DFT results

| Formula | System | Functional | Remark | Result |
|---|---|---|---|---|
| bilayer of WSSe (Se-W-S from the bottom) on MoSSe (S-Mo-Se from the bottom) in AbA CbC stacking | sites lettered from the bottom, anions in capitals, strained to a common lattice | HSE06 on r2SCAN+rVV10 geometries | not checked against measurements | valence-band maximum (VBM) at Γ vs. vacuum above the slab -6.149 eV; fraction of the VBM probability density in layer 1 from the bottom 28 %; fraction of the VBM probability density in layer 2 from the bottom 72 %; E_C(K) − E_vac,top -4.358 eV; layer-projected weight of the conduction band minimum (CBM) on layer 1 from the bottom 100 %; layer-projected weight of the conduction band minimum (CBM) on layer 2 from the bottom 0.00 % |
| an antiparallel bilayer of PtSe2 on GaSe in AbbA CbA stacking | sites lettered from the bottom, anions in capitals, strained to a common lattice | rev-vdW-DF2 with spin-orbit coupling | not checked against measurements | valence band maximum with respect to the top-side vacuum level, at 0.25 of the Γ→K distance -5.528 eV; fraction of the VBM probability density in layer 1 from the bottom 32 %; fraction of the VBM probability density in layer 2 from the bottom 68 %; energy of the conduction band bottom at 0.48 of the Γ-to-M distance, measured from the vacuum level above -4.551 eV; layer-projected weight of the conduction band minimum (CBM) on layer 1 from the bottom 8 %; layer-projected weight of the conduction band minimum (CBM) on layer 2 from the bottom 92 % |
| 4-layer stack of BN in Ab Bc Cb Bc stacking | sites lettered from the bottom, anions in capitals | r2SCAN+rVV10 | not checked against measurements | absolute K-point VBM position (referenced to the vacuum above) -5.973 eV; fraction of the VBM probability density in layer 1 from the bottom 100 %; fraction of the VBM probability density in layer 2 from the bottom 0.00 %; fraction of the VBM probability density in layer 3 from the bottom 0.00 %; fraction of the VBM probability density in layer 4 from the bottom 0.00 %; conduction band edge at M with respect to the vacuum level above the slab -1.213 eV |
| 3-layer stack of GaSe in AbbA BccB CbbC stacking | sites lettered from the bottom, anions in capitals | HSE06 on r2SCAN+rVV10 geometries | not checked against measurements | VBM energy at 0.12 of the Γ→M path referenced to the vacuum level above -5.822 eV; fraction of the VBM probability density in layer 1 from the bottom 25 %; fraction of the VBM probability density in layer 2 from the bottom 51 %; fraction of the VBM probability density in layer 3 from the bottom 24 %; Γ-valley conduction band edge E_c relative to the vacuum level on the upper side -3.576 eV; layer-projected weight of the conduction band minimum (CBM) on layer 1 from the bottom 31 % |
| 4-layer stack of H-MoTe2 in AbA CaC BcB CbC stacking | sites lettered from the bottom, anions in capitals | rev-vdW-DF2 | not checked against measurements | valence band maximum with respect to the top-surface vacuum level -4.946 eV; CBM energy referenced to the top-surface vacuum level -4.137 eV |
| AbA BcB CbC polytype of 3-layer MoS2 | sites lettered from the bottom, anions in capitals | r2SCAN+rVV10 | not checked against measurements | valence-band maximum (VBM) at Γ vs. vacuum above the slab -5.606 eV; fraction of the VBM probability density in layer 1 from the bottom 19 %; fraction of the VBM probability density in layer 2 from the bottom 59 %; fraction of the VBM probability density in layer 3 from the bottom 21 %; E_C(K) − E_vac,top -4.438 eV; layer-projected weight of the conduction band minimum (CBM) on layer 1 from the bottom 100 % |
| a stack of MoSe2, MoSe2 and WSe2 (bottom to top) in AbA BcB AbA stacking | sites lettered from the bottom, anions in capitals, strained to a common lattice | optB86b-vdW | not checked against measurements | valence band maximum with respect to the top-surface vacuum level -5.142 eV; CBM energy referenced to the top-surface vacuum level -4.078 eV |
| a bilayer of H-WSTe (S-W-Te from the bottom) on MoSe2 in AbA BcB stacking | sites lettered from the bottom, anions in capitals, strained to a common lattice | optB86b-vdW | not checked against measurements | valence band maximum with respect to the top-surface vacuum level -3.860 eV; CBM energy referenced to the top-surface vacuum level -3.223 eV |